First-principles data

With HSE06 hybrid DFT, we obtain for Gd$_2$YMg$_2$Si$_3$O$_{11}$N [#82] a computed E$_g$ (direct) of 3.77 eV and a computed E$_g$^SOC of 3.73 eV. Calculations on aluminum nitride [#36] with r2SCAN meta-GGA yield a ρ of 3.24 g/cm3, a formation energy ΔE$_{cp}$ relative to the most competing phases of 22 meV atom⁻¹ and a crystal binding energy relative to isolated atoms of 5.81 eV/atom. In experiments on AlN (P63mc), the cohesive energy is 1113 kJ/mol (heats of formation). In experiments on AlN (wurtzite, P63mc), the density is 3.26 g/cm³ (300 K). With r2SCAN meta-GGA, we obtain for the manganese tungsten silicide Mn$_2$WSi [#225] a shear modulus of elasticity of 158 GPa and a Young's modulus of 404 GPa. With r2SCAN meta-GGA, we obtain for La15Pt44B16 [P4/mmm] a bulk elastic modulus of 167 GPa.